{"formula": "reaction AlH3(N(CH3)3)* → AlH3* + N(CH3)3* on Al/Ni-terminated NiAl(110) precovered with 22.4 Ni per nm²", "case": "0.94 nm² surface supercell", "xc": "rev-vdW-DF2", "remark": "this method missed its lab check on clean surfaces' barriers; the barrier may be far too high, as the path may not begin at the reactant's lowest pose; only an estimate, as no saddle converged", "energy of the transition state relative to the gas-phase reactant [eV]": -2.08}
{"formula": "reaction Rh(acac)(cod)* → Rh(CH3C(O)CHC(CH2)O)(cod)* + H* on Rh(111) precovered with 10.2 H per nm²", "case": "1.57 nm² cell, acac: acetylacetonate, cod: 1,5-cyclooctadiene", "xc": "r2SCAN+rVV10//rev-vdW-DF2", "remark": "the same calculation in rev-vdW-DF2 missed its lab check on clean surfaces' barriers; any barrier to entering the layer is left out; the slab's lower magnetic state isn't used", "energy of the transition state relative to the gas-phase reactant [eV]": -2.45}
{"formula": "decomposition of surface-bound HCHO to surface-bound HCO and H on Ir(111) with 13.6 coadsorbed F atoms per nm²", "case": "1.03 nm² surface supercell", "xc": "r2SCAN+rVV10//rev-vdW-DF2", "remark": "the same calculation in rev-vdW-DF2 missed its lab check on clean surfaces' barriers; any barrier to entering the layer is left out", "energy of the transition state relative to the gas-phase reactant [eV]": -1.49}
{"formula": "reaction Ru(EtCp)(dmpd)* → Ru(CH3C(CH)CHC(CH2)CH3)(EtCp)* + H* on Ru(0001) precovered with 7.5 NH per nm²", "case": "1.59 nm² cell, dmpd: 2,4-dimethylpentadienyl", "xc": "r2SCAN+rVV10//rev-vdW-DF2", "remark": "the same calculation in rev-vdW-DF2 missed its lab check on clean surfaces' barriers; any barrier to entering the layer is left out", "energy of the transition state relative to the gas-phase reactant [eV]": -0.63}
{"formula": "decomposition of surface-bound HCOOH to surface-bound HCOO and H on Mo(110) with 7.1 coadsorbed F atoms per nm²", "case": "1.12 nm² surface supercell", "xc": "optB88-vdW//rev-vdW-DF2", "remark": "the same calculation in rev-vdW-DF2 missed its lab check on clean surfaces' barriers; the layer rearranges into a higher form than its reference, and a lower one may exist; any barrier to entering the layer is left out; further bonds break past the saddle", "energy of the transition state relative to the gas-phase reactant [eV]": -0.55}
{"formula": "the reaction Ti(N(CH3)2)4* → Ti(CH3NCH2)(N(CH3)2)3* + H* on Si-terminated C49-TiSi2(021) (axes a < c < b)", "xc": "RPBE//rev-vdW-DF2", "energy of the transition state relative to the gas-phase reactant [eV]": 1.88}
{"formula": "reaction Al(C2H5)3* → Al(C2H5)2* + C2H5* on Al-terminated θ-CuAl2(001) precovered with 2.2 dmap per nm²", "case": "1.83 nm² cell, dmap: 1-dimethylamino-2-propoxide", "xc": "rev-vdW-DF2", "remark": "this method missed its lab check on clean surfaces' barriers; the layer rearranges into a higher form than its reference, and a lower one may exist", "energy of the transition state relative to the gas-phase reactant [eV]": -0.07}
{"formula": "conversion of the ring species cyclo[CH2CH2CH2CH2CH2CH2CH2CH2]* to cyclo[CH2CH2CH2CH2CH2CH2CH2CH]* with release of H* onto Cu(111)", "xc": "RPBE//rev-vdW-DF2", "energy of the transition state relative to the gas-phase reactant [eV]": 2.25}